First-principles data

r2SCAN meta-GGA predicts that Sn2Rh3La (P6mm, hexagonal) has an elastic constant (C11) of 211 GPa, an elastic constant (C12) of 77.5 GPa, an elastic constant (C13) of 89.1 GPa, an elastic constant (C33) of 226 GPa and an elastic constant (C44) of 58.7 GPa.
r2SCAN meta-GGA gives Ga2Cu2Ni5 (C2/m, monoclinic) an elastic constant (C46) of -2.1 GPa.
r2SCAN meta-GGA gives ZnK2SiO4 (Pca2_1, orthorhombic) an elastic constant (C11) of 117 GPa, an elastic constant (C12) of 27.2 GPa, an elastic constant (C13) of 61.1 GPa, an elastic constant (C22) of 112 GPa, an elastic constant (C23) of 59.9 GPa and an elastic constant (C33) of 105 GPa.
r²SCAN+U gives MgFe4(PO4)4 (P-1) an elastic constant (C45) of -12.8 GPa, an elastic constant (C46) of -3.7 GPa and an elastic constant (C56) of 1.8 GPa.
r2SCAN meta-GGA gives NaSbP2S6 (P21/c) an elastic constant (C11) of 37.2 GPa, an elastic constant (C12) of 16.8 GPa, an elastic constant (C13) of 11.9 GPa, an elastic constant (C22) of 35.8 GPa, an elastic constant (C23) of 8.4 GPa and an elastic constant (C33) of 32.8 GPa.
r2SCAN meta-GGA gives Zr6MnGa2 (P-62m) an elastic constant (C11) of 166 GPa, an elastic constant (C12) of 68.8 GPa, an elastic constant (C13) of 81.5 GPa, an elastic constant (C33) of 107 GPa and an elastic constant (C44) of 52.5 GPa.
r2SCAN meta-GGA predicts that CdCu2GeSe3S (Cm, monoclinic) has an elastic constant (C46) of -0.4 GPa.
r2SCAN meta-GGA predicts that Co2NdB2 (I4/mmm, tetragonal) has an elastic constant (C11) of 325 GPa, an elastic constant (C12) of 100 GPa, an elastic constant (C13) of 83.8 GPa, an elastic constant (C33) of 207 GPa, an elastic constant (C44) of 83.9 GPa and an elastic constant (C66) of 145 GPa.
r2SCAN meta-GGA gives SnZn2Ti3 (Cmmm, orthorhombic) an elastic constant (C11) of 176 GPa, an elastic constant (C12) of 84.3 GPa, an elastic constant (C13) of 70.6 GPa, an elastic constant (C22) of 172 GPa, an elastic constant (C23) of 69.8 GPa and an elastic constant (C33) of 191 GPa.
r2SCAN meta-GGA predicts that europium oxysulfate (C2/c, monoclinic) has an elastic constant (C44) of 67.5 GPa, an elastic constant (C55) of 45.5 GPa, an elastic constant (C66) of 38.2 GPa, an elastic constant (C15) of -11.2 GPa, an elastic constant (C25) of 9.6 GPa and an elastic constant (C35) of 4.3 GPa.
r2SCAN meta-GGA gives Sn2Be2AsP3 (C2, monoclinic) an elastic constant (C11) of 144 GPa, an elastic constant (C12) of 50.3 GPa, an elastic constant (C13) of 33.3 GPa, an elastic constant (C22) of 128 GPa, an elastic constant (C23) of 51.4 GPa and an elastic constant (C33) of 144 GPa.
r2SCAN meta-GGA predicts that Al2Ga2Ca (I4/mmm, tetragonal) has an elastic constant (C11) of 110 GPa, an elastic constant (C12) of 40.8 GPa, an elastic constant (C13) of 39.3 GPa, an elastic constant (C33) of 141 GPa, an elastic constant (C44) of 33.4 GPa and an elastic constant (C66) of 31.6 GPa.
r2SCAN meta-GGA predicts that ZnAgF3 (R-3, rhombohedral) has an elastic constant (C11) of 103 GPa, an elastic constant (C12) of 73.1 GPa, an elastic constant (C13) of 70.1 GPa, an elastic constant (C33) of 96.1 GPa, an elastic constant (C44) of 7.6 GPa and an elastic constant (C14) of -0.4 GPa.
r2SCAN meta-GGA gives BiNb6Sb (Pm-3, cubic) an elastic constant (C11) of 320 GPa, an elastic constant (C12) of 102 GPa and an elastic constant (C44) of 64.3 GPa.
r²SCAN+rVV10 predicts that AlAg2Te3 (Cc, monoclinic) has an elastic constant (C46) of -1.7 GPa.
r2SCAN meta-GGA gives Mo4LaNa5O16 (I4_1/a, tetragonal) an elastic constant (C16) of -4.6 GPa.